fcc Ag by DFT-LDA -> bulk modulus B0 132 GPa; vs experiment: bulk modulus = 103.6 GPa (fcc, 298 K)
trigonal RuZrMo4N6 [P3m1, No. 156], +1% axial strain in the [1-100] direction by GGA-PBEsol -> density of electronic states g(E) within roughly 0.4 eV on either side of the Fermi level 0.551 states/eV per atom